N12 predicts that Zn4Ga5Al2 (C2/m) (remark: doubtful: it includes the strain energy of another functional's geometry) has a formation energy of 0.0 eV/atom.

PET-OMat-S (machine-learned potential) predicts that CaZn2Sb2 (Amm2) has a formation energy of -0.4 eV/atom.

TM gives GaAl4InP3Sb3 (Pm) (remark: doubtful: the cell isn't fully relaxed) a formation energy of -0.2 eV/atom.

r²SCAN+D3(BJ)-ATM gives AgBi3Te4 (I4/mmm) a formation energy of -0.1 eV/atom.

DFT (PBEsol) predicts that Fe5Pt4Pd (P2/m) has a formation energy of -0.2 eV/atom.

SevenNet-0 (machine-learned potential) predicts that Ce2Pd2Cd (P4/mbm) has a formation energy of -0.7 eV/atom.

r2SCAN meta-GGA gives V2Ta3Nb2C7 (R3m) a formation energy of -0.7 eV/atom.

rev-vdW-DF2 predicts that Sc2TaC2 (C2/c) (remark: doubtful: it includes the strain energy of another functional's geometry) has a formation energy of -0.7 eV/atom.

r2SCAN meta-GGA predicts that Pd2Au3Sn2 (C2/m) has a formation energy of -0.2 eV/atom.

PET-OMAD-S (machine-learned potential) gives MoPt5Cu4 (P4/mmm) a formation energy of -0.2 eV/atom.

MS1 gives ScSbSeTe2 (C2/m) (remark: doubtful: it includes the strain energy of another functional's geometry) a formation energy of -0.8 eV/atom.

DFT (PBEsol) gives HgZn2S3 (Pmm2) a formation energy of -0.6 eV/atom.